Simulation summary

DFT-r2SCAN predicts that an O atom (bonded to 2 In and 1 Ga at 1.78 to 2.12 Å) in amorphous In-Ga-O with In:Ga = 1:2 (pristine structure from quench run 8) (remark: such values missed their lab check; a learned potential made the glass) has a ¹⁷O NMR quadrupolar coupling parameter C_Q of 5.60 MHz and an electric-field-gradient (EFG) asymmetry η of 0.50.
HSE06 on r2SCAN geometries gives an O atom (bonded to 2 In and 1 Zn; 3.11 Å from the defect) at an O vacancy (charge 0; the missing O was bonded to 3 In; nearest metals In at 1.9 Å, In at 2.0 Å, In at 2.6 Å, Ga at 2.7 Å and Ga at 3.2 Å) in amorphous In-Ga-Zn oxide (In:Ga:Zn = 2:1:3) (remark: such values missed their lab check; a learned potential made the glass) a ¹⁷O NMR quadrupolar coupling parameter C_Q of 5.32 MHz.
LAK on r2SCAN geometries predicts that an O atom (neighbours Ga at 1.87 Å (which has 5 O), Ga at 1.92 Å (4 O), Zn at 2.05 Å (5 O); 2.42 Å from the defect) at an O vacancy holding one H (charge -1; as H on metal; the missing O was bonded to 1 In, 2 Ga and 1 Zn; nearest metals Zn at 1.6 Å, Ga at 2.0 Å, Ga at 2.1 Å, In at 2.5 Å and Ga at 2.9 Å) in amorphous InGaZnO_x (In/Ga/Zn molar ratio 2/3/1) (remark: such values missed their lab check; a learned potential made the glass; it may ionize in a larger cell; metals trap two of the electrons, and in HSE06 such forms are almost never as stable as charge +1) has a ¹⁷O NMR quadrupolar coupling parameter C_Q of 5.48 MHz and an electric-field-gradient (EFG) asymmetry η of 0.16.
LAK on r2SCAN geometries gives an O atom (bonded to 1 Ga and 3 Zn; 2.46 Å from the defect) at an O vacancy (charge 0; the missing O was bonded to 1 Ga and 2 Zn; nearest metals Ga at 1.5 Å, Zn at 1.5 Å, Zn at 1.9 Å, Ga at 3.0 Å and Zn at 3.3 Å) in amorphous Ga-Zn oxide (Ga:Zn = 1:2) (remark: such values missed their lab check; a learned potential made the glass) a ¹⁷O NMR quadrupolar coupling parameter C_Q of -2.74 MHz.
HSE06 on r2SCAN geometries gives an O atom (bonded to 2 In and 2 Zn; 2.53 Å from the defect) at an O vacancy (charge +2; the missing O was bonded to 4 Zn; nearest metals Zn at 1.9 Å, Zn at 2.2 Å, Zn at 2.5 Å, Zn at 2.5 Å and Zn at 3.3 Å) in amorphous In-Zn-O with In:Zn = 1:5 (remark: such values missed their lab check; a learned potential made the glass; the sign means little, as η is near 1) a ¹⁷O NMR quadrupolar coupling parameter C_Q of -1.80 MHz.
LAK on r2SCAN geometries gives an O atom (bonded to 2 In and 1 Ga; 3.78 Å from the defect) at an O vacancy (charge 0; the missing O was bonded to 3 In and 1 Ga; nearest metals In at 1.7 Å, In at 2.0 Å, Ga at 2.4 Å, In at 2.7 Å and In at 3.6 Å) in amorphous In-Ga-O with In:Ga = 3:1 (remark: such values missed their lab check; a learned potential made the glass) a ¹⁷O NMR quadrupolar coupling parameter C_Q of 5.30 MHz.
HSE06 on r2SCAN geometries predicts that an O atom (bonded to 3 Ga and 1 Zn at 1.87 to 2.12 Å) in amorphous InGaZnO_x (In/Ga/Zn molar ratio 1/4/1) (pristine structure from quench run 5) (remark: such values missed their lab check; a learned potential made the glass) has a ¹⁷O NMR quadrupolar coupling parameter C_Q of -3.06 MHz.
HSE06 on r2SCAN geometries predicts that an O atom (bonded to 4 In; 3.55 Å from the defect) at an O vacancy (charge 0; the missing O was bonded to 4 In; nearest metals In at 1.9 Å, In at 2.2 Å, In at 2.3 Å, In at 2.7 Å and In at 3.9 Å) in amorphous InGaZnO_x (In/Ga/Zn molar ratio 4/1/1) (remark: such values missed their lab check; a learned potential made the glass) has a ¹⁷O NMR quadrupolar coupling parameter C_Q of 2.69 MHz.
HSE06 on r2SCAN geometries gives an O atom (bonded to 2 In and 1 Zn; 3.93 Å from the defect) at interstitial H (charge +1; as a hydroxyl; nearest metals In at 2.6 Å, In at 2.7 Å, Ga at 2.7 Å, In at 2.8 Å and In at 3.0 Å) in amorphous In-Ga-Zn oxide (In:Ga:Zn = 2:1:2) (remark: such values missed their lab check; a learned potential made the glass) a ¹⁷O NMR quadrupolar coupling parameter C_Q of 5.38 MHz.
DFT-r2SCAN gives an O atom (bonded to 1 In and 2 Zn; 3.06 Å from the defect) at an O vacancy (charge +2; the missing O was bonded to 2 In and 2 Zn; nearest metals Zn at 2.1 Å, In at 2.2 Å, In at 2.4 Å, Zn at 3.1 Å and In at 3.8 Å) in amorphous InGaZnO_x (In/Ga/Zn molar ratio 3/1/1) (remark: such values missed their lab check; a learned potential made the glass) a ¹⁷O NMR quadrupolar coupling parameter C_Q of 4.70 MHz and an electric-field-gradient (EFG) asymmetry η of 0.79.
DFT-r2SCAN predicts that an O atom (bonded to 2 In and 1 Ga at 1.84 to 2.10 Å) in amorphous InGaZnO_x (In/Ga/Zn molar ratio 3/2/1) (pristine structure from quench run 4) (remark: such values missed their lab check; a learned potential made the glass; the sign means little, as η is near 1) has a ¹⁷O NMR quadrupolar coupling parameter C_Q of 4.52 MHz and an electric-field-gradient (EFG) asymmetry η of 0.91.
LAK on r2SCAN geometries predicts that an O atom (bonded to 1 In and 2 Ga; 3.35 Å from the defect) at an O vacancy (charge +2; the missing O was bonded to 3 Ga; nearest metals Ga at 2.0 Å, Ga at 2.2 Å, Ga at 2.3 Å, Ga at 3.2 Å and In at 3.5 Å) in amorphous In-Ga-O with In:Ga = 1:1 (remark: such values missed their lab check; a learned potential made the glass) has a ¹⁷O NMR quadrupolar coupling parameter C_Q of 5.16 MHz.
LAK on r2SCAN geometries predicts that an O atom (bonded to 2 Ga and 1 Zn; 3.27 Å from the defect) at an O vacancy (charge +2; the missing O was bonded to 3 Ga; nearest metals Ga at 2.2 Å, Ga at 2.4 Å, Ga at 2.5 Å, Ga at 2.5 Å and Ga at 2.8 Å) in amorphous Ga-Zn-O with Ga:Zn = 5:1 (remark: such values missed their lab check; a learned potential made the glass; includes a lasting rearrangement of the glass) has a ¹⁷O NMR quadrupolar coupling parameter C_Q of 5.40 MHz.
HSE06 on r2SCAN geometries gives an O atom (bonded to 1 In and 3 Zn; 3.47 Å from the defect) at an O vacancy holding one H (charge -1; as H on metal; the missing O was bonded to 2 Ga and 1 Zn; nearest metals Ga at 1.4 Å, Zn at 1.9 Å, Ga at 2.3 Å, Ga at 3.0 Å and Zn at 3.4 Å) in InGaZnO$_4$ with an amorphous structure (remark: such values missed their lab check; a learned potential made the glass; it may ionize in a larger cell; metals trap two of the electrons, and in HSE06 such forms are almost never as stable as charge +1) a ¹⁷O NMR quadrupolar coupling parameter C_Q of -2.96 MHz.
DFT-r2SCAN gives an O atom (bonded to 2 In and 1 Ga; 3.43 Å from the defect) at interstitial H (charge +1; as a hydroxyl; nearest metals In at 2.5 Å, In at 2.6 Å, Ga at 2.6 Å, In at 3.0 Å and In at 3.3 Å) in amorphous In-Ga oxide (In:Ga = 2:1) (remark: such values missed their lab check; a learned potential made the glass) a ¹⁷O NMR quadrupolar coupling parameter C_Q of 5.43 MHz and an electric-field-gradient (EFG) asymmetry η of 0.56.
DFT-r2SCAN predicts that an O atom (bonded to 3 In and 1 Zn at 2.08 to 2.32 Å) in amorphous In-Zn-O with In:Zn = 5:1 (pristine structure from quench run 7) (remark: such values missed their lab check; a learned potential made the glass) has a ¹⁷O NMR quadrupolar coupling parameter C_Q of 1.82 MHz and an electric-field-gradient (EFG) asymmetry η of 0.85.
LAK on r2SCAN geometries gives an O atom (bonded to 2 In and 2 Zn; 2.49 Å from the defect) at an O vacancy with one H 3.5 Å away (charge -1; as H on metal; the missing O was bonded to 3 In and 1 Zn; the metals nearest to the vacant site are In at 1.9 Å, In at 2.2 Å, In at 2.2 Å, In at 2.4 Å and Zn at 2.9 Å) in amorphous In-Ga-Zn oxide (In:Ga:Zn = 4:2:3) (remark: such values missed their lab check; a learned potential made the glass; it may ionize in a larger cell; metals trap two of the electrons, and in HSE06 such forms are almost never as stable as charge +1; the sign means little, as η is near 1) a ¹⁷O NMR quadrupolar coupling parameter C_Q of 2.71 MHz.
DFT-r2SCAN predicts that an O atom (bonded to 2 Ga and 1 Zn; 3.86 Å from the defect) at an O vacancy (charge +2; the missing O was bonded to 4 Zn; nearest metals Zn at 2.2 Å, Zn at 2.5 Å, Zn at 2.6 Å, Ga at 3.3 Å and Ga at 3.6 Å) in amorphous InGaZnO_x (In/Ga/Zn molar ratio 1/1/2) (remark: such values missed their lab check; a learned potential made the glass) has a ¹⁷O NMR quadrupolar coupling parameter C_Q of 5.45 MHz and an electric-field-gradient (EFG) asymmetry η of 0.47.
LAK on r2SCAN geometries gives an O atom (bonded to 2 In and 2 Zn; 3.08 Å from the defect) at an O vacancy (charge +2; the missing O was bonded to 1 In, 1 Ga and 1 Zn; nearest metals Ga at 1.9 Å, Zn at 2.1 Å, In at 3.0 Å, In at 3.1 Å and In at 3.4 Å) in amorphous InGaZnO_x (In/Ga/Zn molar ratio 1/2/1) (remark: such values missed their lab check; a learned potential made the glass; the structure isn't a minimum in HSE06; includes a lasting rearrangement of the glass; the sign means little, as η is near 1) a ¹⁷O NMR quadrupolar coupling parameter C_Q of -1.49 MHz.
HSE06 on r2SCAN geometries predicts that an O atom (bonded to 1 Ga and 2 Zn at 1.82 to 1.96 Å) in amorphous InGaZnO_x (In/Ga/Zn molar ratio 1/1/4) (pristine structure from quench run 6) (remark: such values missed their lab check; a learned potential made the glass) has a ¹⁷O NMR quadrupolar coupling parameter C_Q of 4.60 MHz.
HSE06 on r2SCAN geometries predicts that an O atom (bonded to 1 In, 2 Ga and 1 Zn; 3.31 Å from the defect) at an O vacancy (charge +2; the missing O was bonded to 2 In, 1 Ga and 1 Zn; nearest metals Zn at 2.2 Å, In at 2.3 Å, In at 2.3 Å, Ga at 2.9 Å and Ga at 3.2 Å) in amorphous In-Ga-Zn oxide (In:Ga:Zn = 1:3:2) (remark: such values missed their lab check; a learned potential made the glass) has a ¹⁷O NMR quadrupolar coupling parameter C_Q of 2.56 MHz.
HSE06 on r2SCAN geometries gives an O atom (bonded to 3 Ga; 2.40 Å from the defect) at an O vacancy holding two H (charge 0; as two H on metals; the missing O was bonded to 3 Ga; nearest metals Ga at 1.6 Å, Ga at 2.0 Å, Ga at 2.1 Å, Ga at 3.0 Å and Ga at 3.6 Å) in amorphous Ga2O3 (remark: such values missed their lab check; a learned potential made the glass) a ¹⁷O NMR quadrupolar coupling parameter C_Q of 5.39 MHz.
HSE06 on r2SCAN geometries gives an O atom (bonded to 2 Ga and 1 Zn; 2.83 Å from the defect) at an O vacancy holding two H (charge +2; as one H on metal and a hydroxyl; the missing O was bonded to 2 Ga and 1 Zn; nearest metals Zn at 1.7 Å, Ga at 1.8 Å, Ga at 3.0 Å, Ga at 3.1 Å and Ga at 3.6 Å) in amorphous Ga-Zn-O with Ga:Zn = 1:1 (remark: such values missed their lab check; a learned potential made the glass; includes a lasting rearrangement of the glass) a ¹⁷O NMR quadrupolar coupling parameter C_Q of 5.00 MHz.
HSE06 on r2SCAN geometries gives an O atom (bonded to 2 In and 2 Zn; 2.75 Å from the defect) at two interstitial H from a split H2 (charge 0; as one H on metal and a hydroxyl; the metals nearest to either H are Zn at 1.7 Å, Zn at 2.0 Å, In at 2.5 Å, In at 2.6 Å and In at 2.6 Å) in amorphous InGaZnO_x (In/Ga/Zn molar ratio 5/1/3) (remark: such values missed their lab check; a learned potential made the glass) a ¹⁷O NMR quadrupolar coupling parameter C_Q of 2.89 MHz.
HSE06 on r2SCAN geometries gives an O atom (bonded to 2 In and 2 Zn at 1.96 to 2.21 Å) in amorphous In-Zn oxide (In:Zn = 1:3) (defect-free, quenched sample 5) (remark: such values missed their lab check; a learned potential made the glass) a ¹⁷O NMR quadrupolar coupling parameter C_Q of -2.20 MHz.
DFT-r2SCAN predicts that an O atom (bonded to 1 Ga and 3 Zn at 1.87 to 2.05 Å) in amorphous InGaZnO_x (In/Ga/Zn molar ratio 1/3/6) (pristine structure from quench run 8) (remark: such values missed their lab check; a learned potential made the glass) has a ¹⁷O NMR quadrupolar coupling parameter C_Q of 2.41 MHz and an electric-field-gradient (EFG) asymmetry η of 0.89.
LAK on r2SCAN geometries predicts that an O atom (bonded to 1 In and 3 Zn; 3.88 Å from the defect) at interstitial H (charge -1; as a hydroxyl; nearest metals Zn at 2.4 Å, Zn at 2.6 Å, In at 2.7 Å, In at 2.8 Å and In at 2.8 Å) in amorphous In-Zn-O with In:Zn = 2:1 (remark: such values missed their lab check; a learned potential made the glass; it may ionize in a larger cell; metals trap two of the electrons, and in HSE06 such forms are almost never as stable as charge +1) has a ¹⁷O NMR quadrupolar coupling parameter C_Q of 1.18 MHz.
DFT-r2SCAN predicts that an O atom (bonded to 4 Zn; 3.77 Å from the defect) at interstitial H (charge +1; as a hydroxyl; nearest metals Zn at 2.5 Å, Zn at 2.5 Å, Ga at 2.7 Å, Zn at 2.9 Å and Zn at 3.3 Å) in amorphous Ga-Zn-O with Ga:Zn = 1:5 (remark: such values missed their lab check; a learned potential made the glass) has a ¹⁷O NMR quadrupolar coupling parameter C_Q of 1.49 MHz and an electric-field-gradient (EFG) asymmetry η of 0.74.
LAK on r2SCAN geometries predicts that an O atom (bonded to 1 In and 3 Ga; 3.78 Å from the defect) at interstitial H (charge +1; as a hydroxyl; nearest metals Ga at 2.4 Å, Ga at 2.5 Å, Ga at 2.7 Å, Ga at 2.7 Å and In at 3.5 Å) in amorphous In-Ga oxide (In:Ga = 1:5) (remark: such values missed their lab check; a learned potential made the glass; includes a lasting rearrangement of the glass) has a ¹⁷O NMR quadrupolar coupling parameter C_Q of 2.46 MHz.
LAK on r2SCAN geometries gives an O atom (bonded to 1 Ga and 2 Zn; 3.15 Å from the defect) at interstitial H (charge -1; as H on metal; nearest metals Zn at 1.6 Å, Ga at 1.9 Å, Ga at 2.9 Å, Ga at 2.9 Å and Ga at 3.0 Å) in amorphous Ga-Zn-O with Ga:Zn = 2:1 (remark: such values missed their lab check; a learned potential made the glass; usually not the lowest form at this charge) a ¹⁷O NMR quadrupolar coupling parameter C_Q of 4.43 MHz.
HSE06 on r2SCAN geometries gives an O atom (bonded to 4 In and 1 Zn; 3.94 Å from the defect) at interstitial H (charge -1; as a hydroxyl; nearest metals In at 2.4 Å, In at 2.7 Å, In at 2.8 Å, Ga at 2.9 Å and In at 3.4 Å) in amorphous In-Ga-Zn oxide (In:Ga:Zn = 10:1:1) (remark: such values missed their lab check; a learned potential made the glass; the structure isn't a minimum in HSE06; it may ionize in a larger cell; metals trap two of the electrons, and in HSE06 such forms are almost never as stable as charge +1; includes a lasting rearrangement of the glass) a ¹⁷O NMR quadrupolar coupling parameter C_Q of -1.00 MHz.
HSE06 on r2SCAN geometries gives an O atom (bonded to 2 In and 2 Zn at 2.02 to 2.15 Å) in amorphous In-Zn-O with In:Zn = 1:2 (pristine structure from quench run 5) (remark: such values missed their lab check; a learned potential made the glass) a ¹⁷O NMR quadrupolar coupling parameter C_Q of -2.33 MHz.